Within r²SCAN+U, AgNiAuO4 (Imma) is found to have a root-mean-square displacement of gold atoms along a at 298 K of 0.080 angstrom, an rms displacement of Au along the b axis at 298 K of 0.072 angstrom, an rms displacement of Au along c at 298 K of 0.078 angstrom, a root-mean-square displacement of oxygen atoms along a at 298 K of 0.098 angstrom, an rms displacement of O along the b axis at 298 K of 0.097 angstrom and an rms displacement of O along c at 298 K of 0.097 angstrom. Within DFT-r2SCAN, zinc aluminum sulfide (Zn5Al2S8) (I-4m2, tetragonal) is found to have an rms displacement of Zn along c at 298 K of 0.105 angstrom, a √⟨u_⊥c²⟩ of Zn at 298 K of 0.104 angstrom, an rms displacement of Al along c at 298 K of 0.089 angstrom, a √⟨u_⊥c²⟩ of Al at 298 K of 0.094 angstrom, an rms displacement of S along c at 298 K of 0.093 angstrom and a √⟨u_⊥c²⟩ of S at 298 K of 0.094 angstrom. potassium erbium telluride (KErTe2) (R-3m, rhombohedral) was studied in r²SCAN+rVV10, where its rms displacement of K along c at 298 K equals 0.127 angstrom, its √⟨u_⊥c²⟩ of K at 298 K equals 0.142 angstrom, its rms displacement of Er along c at 298 K equals 0.112 angstrom, its √⟨u_⊥c²⟩ of Er at 298 K equals 0.100 angstrom, its rms displacement of Te along c at 298 K equals 0.105 angstrom and its √⟨u_⊥c²⟩ of Te at 298 K equals 0.103 angstrom. CrVO4-III was studied in r²SCAN+U, where its root-mean-square displacement of chromium atoms along a at 298 K equals 0.061 angstrom, its rms displacement of Cr along the b axis at 298 K equals 0.065 angstrom, its rms displacement of Cr along c at 298 K equals 0.060 angstrom, its root-mean-square displacement of vanadium atoms along a at 298 K equals 0.057 angstrom, its rms displacement of V along the b axis at 298 K equals 0.060 angstrom and its rms displacement of V along c at 298 K equals 0.068 angstrom. rubidium lithium lanthanum selenide (RbLiLa2Se4) (Cmcm, orthorhombic) was studied in r²SCAN+rVV10, where its root-mean-square displacement of rubidium atoms along a at 298 K equals 0.131 angstrom, its rms displacement of Rb along the b axis at 298 K equals 0.133 angstrom, its rms displacement of Rb along c at 298 K equals 0.178 angstrom, its root-mean-square displacement of lithium atoms along a at 298 K equals 0.126 angstrom, its rms displacement of Li along the b axis at 298 K equals 0.147 angstrom and its rms displacement of Li along c at 298 K equals 0.118 angstrom. YBi2O4I (P4/mmm) was studied in DFT-r2SCAN, where its rms displacement of I along c at 298 K equals 0.131 angstrom and its √⟨u_⊥c²⟩ of I at 298 K equals 0.107 angstrom. O3-NaCoO2 (R-3m, rhombohedral) was studied in r²SCAN+U, where its rms displacement of Na along c at 298 K equals 0.079 angstrom, its √⟨u_⊥c²⟩ of Na at 298 K equals 0.082 angstrom, its rms displacement of Co along c at 298 K equals 0.054 angstrom, its √⟨u_⊥c²⟩ of Co at 298 K equals 0.046 angstrom, its rms displacement of O along c at 298 K equals 0.064 angstrom and its √⟨u_⊥c²⟩ of O at 298 K equals 0.060 angstrom. Within DFT-r2SCAN, BaP2O6 (P21/c) is found to have a root-mean-square displacement of oxygen atoms along a at 298 K of 0.122 angstrom, an rms displacement of O along the b axis at 298 K of 0.108 angstrom and an rms displacement of O along c at 298 K of 0.123 angstrom. Within r²SCAN+rVV10, Sr2TeI2 (P-3m1, trigonal) is found to have an rms displacement of Sr along c at 298 K of 0.157 angstrom, a √⟨u_⊥c²⟩ of Sr at 298 K of 0.131 angstrom, an rms displacement of Te along c at 298 K of 0.140 angstrom, a √⟨u_⊥c²⟩ of Te at 298 K of 0.122 angstrom, an rms displacement of I along c at 298 K of 0.144 angstrom and a √⟨u_⊥c²⟩ of I at 298 K of 0.156 angstrom. Within DFT-r2SCAN, MAX-phase V2GaC is found to have an rms displacement of V along c at 298 K of 0.053 angstrom, a √⟨u_⊥c²⟩ of V at 298 K of 0.054 angstrom, an rms displacement of Ga along c at 298 K of 0.058 angstrom, a √⟨u_⊥c²⟩ of Ga at 298 K of 0.085 angstrom, an rms displacement of C along c at 298 K of 0.065 angstrom and a √⟨u_⊥c²⟩ of C at 298 K of 0.058 angstrom. Within r²SCAN+rVV10, Sr4SbNTe (Cmcm, orthorhombic) is found to have a root-mean-square displacement of strontium atoms along a at 298 K of 0.110 angstrom, an rms displacement of Sr along the b axis at 298 K of 0.109 angstrom, an rms displacement of Sr along c at 298 K of 0.110 angstrom, a root-mean-square displacement of antimony atoms along a at 298 K of 0.104 angstrom, an rms displacement of Sb along the b axis at 298 K of 0.091 angstrom and an rms displacement of Sb along c at 298 K of 0.104 angstrom. Within DFT-r2SCAN, the Ca-Cu-In compound CaCuIn2 (Cmcm, orthorhombic) is found to have a root-mean-square displacement of calcium atoms along a at 298 K of 0.106 angstrom, an rms displacement of Ca along the b axis at 298 K of 0.103 angstrom, an rms displacement of Ca along c at 298 K of 0.111 angstrom, a root-mean-square displacement of copper atoms along a at 298 K of 0.097 angstrom, an rms displacement of Cu along the b axis at 298 K of 0.108 angstrom and an rms displacement of Cu along c at 298 K of 0.107 angstrom. Within r²SCAN+rVV10, magnesium gallium sulfide (Mg2Ga2S5) (P-3m1, trigonal) is found to have an rms displacement of Mg along c at 298 K of 0.107 angstrom, a √⟨u_⊥c²⟩ of Mg at 298 K of 0.103 angstrom, an rms displacement of Ga along c at 298 K of 0.099 angstrom, a √⟨u_⊥c²⟩ of Ga at 298 K of 0.093 angstrom, an rms displacement of S along c at 298 K of 0.096 angstrom and a √⟨u_⊥c²⟩ of S at 298 K of 0.095 angstrom. Ru2O3F3 (R-3, rhombohedral) was studied in DFT-r2SCAN, where its rms displacement of Ru along c at 298 K equals 0.061 angstrom, its √⟨u_⊥c²⟩ of Ru at 298 K equals 0.060 angstrom, its rms displacement of O along c at 298 K equals 0.092 angstrom, its √⟨u_⊥c²⟩ of O at 298 K equals 0.086 angstrom, its rms displacement of F along c at 298 K equals 0.094 angstrom and its √⟨u_⊥c²⟩ of F at 298 K equals 0.100 angstrom. AgAlTeSe (Cc, monoclinic) was studied in r²SCAN+rVV10, where its root-mean-square displacement of tellurium atoms along a at 298 K equals 0.124 angstrom, its rms displacement of Te along the b axis at 298 K equals 0.121 angstrom, its rms displacement of Te along c at 298 K equals 0.141 angstrom, its root-mean-square displacement of selenium atoms along a at 298 K equals 0.126 angstrom, its rms displacement of Se along the b axis at 298 K equals 0.122 angstrom and its rms displacement of Se along c at 298 K equals 0.115 angstrom. wurtz-stannite Cu2FeSiS4 was studied in DFT-r2SCAN, where its root-mean-square displacement of silicon atoms along a at 298 K equals 0.084 angstrom, its rms displacement of Si along the b axis at 298 K equals 0.085 angstrom, its rms displacement of Si along c at 298 K equals 0.083 angstrom, its root-mean-square displacement of sulfur atoms along a at 298 K equals 0.092 angstrom, its rms displacement of S along the b axis at 298 K equals 0.091 angstrom and its rms displacement of S along c at 298 K equals 0.089 angstrom. Within r²SCAN+rVV10, cadmium zinc selenide (CdZnSe2) (Pmn21, orthorhombic) is found to have a root-mean-square displacement of selenium atoms along a at 298 K of 0.115 angstrom, an rms displacement of Se along the b axis at 298 K of 0.111 angstrom and an rms displacement of Se along c at 298 K of 0.116 angstrom. Within r²SCAN+U, sodium nickel fluoride (Na3NiF6) (P21/c, monoclinic) is found to have a root-mean-square displacement of fluorine atoms along a at 298 K of 0.126 angstrom, an rms displacement of F along the b axis at 298 K of 0.122 angstrom and an rms displacement of F along c at 298 K of 0.132 angstrom. Within DFT-r2SCAN, silver iridium sulfide (AgIrS2) (P21/m, monoclinic) is found to have a root-mean-square displacement of sulfur atoms along a at 298 K of 0.074 angstrom, an rms displacement of S along the b axis at 298 K of 0.072 angstrom and an rms displacement of S along c at 298 K of 0.069 angstrom. zinc chromium nitride (Zn3CrN4) (Pmn21, orthorhombic) was studied in DFT-r2SCAN, where its root-mean-square displacement of zinc atoms along a at 298 K equals 0.078 angstrom, its rms displacement of Zn along the b axis at 298 K equals 0.078 angstrom, its rms displacement of Zn along c at 298 K equals 0.078 angstrom, its root-mean-square displacement of chromium atoms along a at 298 K equals 0.057 angstrom, its rms displacement of Cr along the b axis at 298 K equals 0.056 angstrom and its rms displacement of Cr along c at 298 K equals 0.057 angstrom. Within DFT-r2SCAN, lithium iron nitride (Li3FeN2) (Ibam, orthorhombic) is found to have a root-mean-square displacement of lithium atoms along a at 298 K of 0.106 angstrom, an rms displacement of Li along the b axis at 298 K of 0.099 angstrom, an rms displacement of Li along c at 298 K of 0.110 angstrom, a root-mean-square displacement of iron atoms along a at 298 K of 0.065 angstrom, an rms displacement of Fe along the b axis at 298 K of 0.069 angstrom and an rms displacement of Fe along c at 298 K of 0.057 angstrom. mercury tungsten oxide (HgWO4) (C2/c, monoclinic) was studied in DFT-r2SCAN, where its root-mean-square displacement of oxygen atoms along a at 298 K equals 0.103 angstrom, its rms displacement of O along the b axis at 298 K equals 0.108 angstrom and its rms displacement of O along c at 298 K equals 0.106 angstrom. Within DFT-r2SCAN, iron cobalt germanide (Fe2Co3Ge) (P-3m1, trigonal) is found to have an rms displacement of Fe along c at 298 K of 0.061 angstrom, a √⟨u_⊥c²⟩ of Fe at 298 K of 0.060 angstrom, an rms displacement of Co along c at 298 K of 0.062 angstrom, a √⟨u_⊥c²⟩ of Co at 298 K of 0.061 angstrom, an rms displacement of Ge along c at 298 K of 0.064 angstrom and a √⟨u_⊥c²⟩ of Ge at 298 K of 0.063 angstrom. strontium indium aluminum oxide (Sr2InAlO5) (Cmc21, orthorhombic) was studied in DFT-r2SCAN, where its root-mean-square displacement of aluminum atoms along a at 298 K equals 0.064 angstrom, its rms displacement of Al along the b axis at 298 K equals 0.088 angstrom, its rms displacement of Al along c at 298 K equals 0.074 angstrom, its root-mean-square displacement of oxygen atoms along a at 298 K equals 0.077 angstrom, its rms displacement of O along the b axis at 298 K equals 0.089 angstrom and its rms displacement of O along c at 298 K equals 0.086 angstrom. inverse spinel CuFe2O4 (Imma, orthorhombic) was studied in r²SCAN+U, where its root-mean-square displacement of oxygen atoms along a at 298 K equals 0.072 angstrom, its rms displacement of O along the b axis at 298 K equals 0.073 angstrom and its rms displacement of O along c at 298 K equals 0.082 angstrom. Within DFT-r2SCAN, Ni8GeSi7 (P-1, triclinic) is found to have a root-mean-square displacement of silicon atoms along a at 298 K of 0.070 angstrom, an rms displacement of Si along the b axis at 298 K of 0.071 angstrom and an rms displacement of Si along c at 298 K of 0.069 angstrom. Within DFT-r2SCAN, magnesium palladium platinum oxide (MgPdPt2O6) (Cmmm, orthorhombic) is found to have a root-mean-square displacement of platinum atoms along a at 298 K of 0.048 angstrom, an rms displacement of Pt along the b axis at 298 K of 0.052 angstrom, an rms displacement of Pt along c at 298 K of 0.049 angstrom, a root-mean-square displacement of oxygen atoms along a at 298 K of 0.067 angstrom, an rms displacement of O along the b axis at 298 K of 0.067 angstrom and an rms displacement of O along c at 298 K of 0.069 angstrom. Within DFT-r2SCAN, monazite-type LaAsO4 (P21/c) is found to have a root-mean-square displacement of lanthanum atoms along a at 298 K of 0.078 angstrom, an rms displacement of La along the b axis at 298 K of 0.072 angstrom, an rms displacement of La along c at 298 K of 0.074 angstrom, a root-mean-square displacement of arsenic atoms along a at 298 K of 0.066 angstrom, an rms displacement of As along the b axis at 298 K of 0.070 angstrom and an rms displacement of As along c at 298 K of 0.070 angstrom. the Mn-Fe-Al compound Mn2Fe3Al3 (Immm, orthorhombic) was studied in DFT-r2SCAN, where its root-mean-square displacement of aluminum atoms along a at 298 K equals 0.074 angstrom, its rms displacement of Al along the b axis at 298 K equals 0.079 angstrom and its rms displacement of Al along c at 298 K equals 0.073 angstrom. Within r²SCAN+U, Ba2CoSi2O7 (C2/c, monoclinic) is found to have a root-mean-square displacement of barium atoms along a at 298 K of 0.090 angstrom, an rms displacement of Ba along the b axis at 298 K of 0.086 angstrom, an rms displacement of Ba along c at 298 K of 0.089 angstrom, a root-mean-square displacement of cobalt atoms along a at 298 K of 0.083 angstrom, an rms displacement of Co along the b axis at 298 K of 0.092 angstrom and an rms displacement of Co along c at 298 K of 0.079 angstrom. Ca3Si2As4 (C2/c, monoclinic) was studied in DFT-r2SCAN, where its root-mean-square displacement of calcium atoms along a at 298 K equals 0.103 angstrom, its rms displacement of Ca along the b axis at 298 K equals 0.102 angstrom, its rms displacement of Ca along c at 298 K equals 0.104 angstrom, its root-mean-square displacement of silicon atoms along a at 298 K equals 0.085 angstrom, its rms displacement of Si along the b axis at 298 K equals 0.087 angstrom and its rms displacement of Si along c at 298 K equals 0.089 angstrom. copper magnesium vanadium oxide (CuMg2V2O8) (P21/c, monoclinic) was studied in DFT-r2SCAN, where its root-mean-square displacement of vanadium atoms along a at 298 K equals 0.062 angstrom, its rms displacement of V along the b axis at 298 K equals 0.062 angstrom, its rms displacement of V along c at 298 K equals 0.069 angstrom, its root-mean-square displacement of oxygen atoms along a at 298 K equals 0.081 angstrom, its rms displacement of O along the b axis at 298 K equals 0.080 angstrom and its rms displacement of O along c at 298 K equals 0.084 angstrom.